Simulation summary

r²SCAN run on ordered Mg0.25Cd0.25Zn0.5O (space group P2/m), neutral Mg-site vacancy, 32-atom simulation cell, with respect to the elemental phases finished: formation energy = 6.7 eV
r2SCAN+SOC run on Al4ZnAg3Ba2 (space group P-4m2), neutral Al-site vacancy (site 2 of 3), 40-atom simulation cell, with respect to the elemental phases finished: formation energy = 0.8 eV
LDA run on Ag3GaAl2 (space group Pmmn), (010) surface, 13.1 Å film finished: density of states within about 0.2 eV of the Fermi level = 0.246 states/eV per atom
r²SCAN run on TiRb2F5 (space group Immm) finished: volume = 19 Å³/atom
HSE06 run on Sc2LuMg3N3O3 (space group C2/m) finished: density = 5.386 g/cm³, mean distance to the nearest neighbour = 2.176 Å, lattice constant a = 9.842 Å, lattice constant b = 4.486 Å, lattice constant c = 6.264 Å, β of the conventional cell = 107.4 °
GGA-PBEsol run on WSSe (space group Pmma), sheet, 1 layer finished: electron affinity = 3.8 eV
HSE06 run on P2WO8 (space group P-3m1), sheet, 1 layer finished: ionization energy = 11.0 eV
r2SCAN+rVV10 run on Cd2Sn4SeS5 (space group Amm2) finished: density of states within about 0.4 eV of the Fermi level = 0.067 states/eV per atom, energy of mixing from CdSn2S3 and CdSn2Se3 in the I4/mmm structure = 6.388 meV/atom